Within DFT-LDA, a rutile TiO2/SnO2 (001) superlattice (alternating 3 and 3 cation planes, zero stress) (remark: not checked against measurements) is found to have an energy with respect to 0.5 rutile TiO2 + 0.5 rutile SnO2 of 87.2 meV per formula unit.
Sn-doped rutile TiO2 (4 Sn replacing Ti in 8 formula units) (a single unstressed quasi-random cell) was studied in GGA-PBEsol (remark: not checked against measurements), where its energy with respect to 0.5 rutile TiO2 + 0.5 rutile SnO2 equals 84.3 meV per formula unit.